Calculated properties

InAl2GaAsBi3 in Pm / PET-MAD-S 1.6 (machine-learned potential) / mean atomic volume: 31.1 Å3/atom